According to ωB97M-V/SMD//B3LYP-D4, the cleavage of the Ga–O bond by HF in water for the GaF2(H2O)-OGa(OH)2(H2O) cluster model of Ga2O3 (3 additional explicit waters, etchant concentration 1 mol/L, via initial coordination of the entering group to the metal) (remark: this method missed its lab check; the metal has fewer neighbors than in many solids, so may react far more easily than its film; the metal may hold too few waters; ωB97M-V's barriers on metals are below measured ones; forms with a further bridge, which can be much lower, were left out) has a gas-phase electronic component of the free-energy barrier at 25 °C of 13.7 kJ/mol, a continuum solvation contribution to the Gibbs energy of activation at 25 °C of 8.0 kJ/mol, a zero-point correction to the Gibbs free energy barrier at 25 °C of -2.2 kJ/mol, a ΔH_therm contribution to ΔG‡(25 °C) of -1.5 kJ/mol and an entropy term (-TΔS) of the free energy barrier at 25 °C of 2.6 kJ/mol. At the harmonic transition-state theory on r²SCAN+rVV10//rev-vdW-DF2 level, cleavage of acac* into CH3C(O)CHC(CH2)O* and H* on Co/Si-terminated CoSi(100) (acac: acetylacetonate) (remark: the same calculation in rev-vdW-DF2 missed its lab check on barriers; the slab's lower magnetic state isn't used) shows a log10(k1/s⁻¹), forward step, T = 200 °C of 6.2, a log10(k1/s⁻¹), forward step, T = 300 °C of 7.4, a log10(k1/s⁻¹), forward step, T = 400 °C of 8.2 and a 300 °C reverse rate constant per site at unit coverages, log10(k/s⁻¹) of 8.1. At the DFT-r2SCAN level, the Σ5 (001) twist grain boundary in diamond-cubic C shows a smallest C-C interatomic spacing of 1.48 Å. According to r²SCAN+rVV10, HfO2, tetragonal, S.G. P42/nmc, cation sites 6.25% La and 6.25% Nb (in-plane lattice fixed to the polar phase's (001) plane at -2% biaxial strain, most stable orientation of this phase, one Hf28La2Nb2O64 special quasirandom structure) (remark: the tetragonal cell is distorted, and is tetragonal only on average) has a mean Bader charge on La atoms of 2.16 e, a mean Bader charge on Hf atoms of 2.73 e, a mean Bader charge on Nb atoms of 2.84 e and a mean Bader charge on O atoms of -1.35 e.